{"formula": "one Mo atom on a substrate-free GaS single layer with an isolated S vacancy in the uppermost S plane", "xc": "RPBE on r2SCAN+rVV10 geometries", "remark": "not checked against measurements; a trap on the path costs more to leave; from below, a trap on the path costs more to leave; assumes that the spin changes freely", "activation energy for passing through the sheet from above, starting from the landing site [eV]": 1.94, "penetration barrier from below, relative to the landing site [eV]": 0.50}
{"formula": "one magnesium atom on an unsupported 1H-MoSe₂ monolayer with two neighbouring columns of selenium removed", "xc": "RPBE on r2SCAN+rVV10 geometries", "remark": "not checked against measurements; assumes that the spin changes freely; leaving the opening costs more", "Eb for penetration through the sheet, from the landing site [eV]": 0.76, "ΔE‡ for passage through the sheet from the most stable site [eV]": 0.92}
{"formula": "Nb adatom on free-standing N-doped monovacancy graphene, with the 3 atoms around the C vacancy replaced by N", "xc": "rev-vdW-DF2 on r2SCAN+rVV10 geometries", "remark": "not checked against measurements; the saddle is unconfirmed; leaving the opening costs more", "Eb for penetration through the sheet, from the landing site [eV]": 2.53}
{"formula": "single Au atom on freestanding pristine monolayer WS₂ in the 1H phase", "xc": "rev-vdW-DF2 on r2SCAN+rVV10 geometries", "remark": "not checked against measurements", "Eb for penetration through the sheet, from the landing site [eV]": 7.22}